Cd₂CaK₃F₉ [P3̄m1] by r2SCAN shifted to the HSE06 gap => zero-frequency electronic refractive index 1.44, electronic contribution to the dielectric constant 2.07, 589 nm refractive index 1.45, birefringence in the long-wavelength limit 0.000, birefringence at 589 nm 0.000, Abbe number 81
AgPdCrO4 [Imma] by r2SCAN+U shifted to the HSE06 gap => zero-frequency electronic refractive index 3.01, electronic contribution to the dielectric constant 9.06, 589 nm refractive index 3.91, birefringence in the long-wavelength limit 0.104, birefringence at 589 nm 0.454, direct optical absorption onset E_onset at 1 μm⁻¹ 1.60 eV
ScAg₂F₆ [Pnnm] by DFT-r2SCAN => Vzz(Ag) -8.77 ×10²¹ V/m², Ag-site field-gradient asymmetry parameter 0.45, Vzz(Sc) 2.54 ×10²¹ V/m², Sc-site field-gradient asymmetry parameter 0.06, Sc quadrupolar coupling constant CQ (absolute value) 13.5 MHz, highest zero-field quadrupole resonance frequency of the Sc nuclei 2.89 MHz
C₁₂H₁₀CuN₂O₈ [P1̄] by DFT-HSE06 => theoretical direct gap Eg^dir 2.96 eV
SnZr₈ [I4/mmm] by DFT-r2SCAN => Zr 4d contribution to N(EF) in states per eV per Zr atom 0.97, Sn 5s contribution to N(EF) in states per eV per Sn atom 0.054, Sn 5p contribution to N(EF) in states per eV per Sn atom 0.19
C14H10CuN2O8 [P-1] by r2SCAN+rVV10 => net magnetization 0.037 T
Ti₃O₈S [P1] by r2SCAN+U => electron effective mass 3.20 m₀
RhNiZrHf [F4̄3m] by DFT-r2SCAN => formation energy per atom -0.58 eV/atom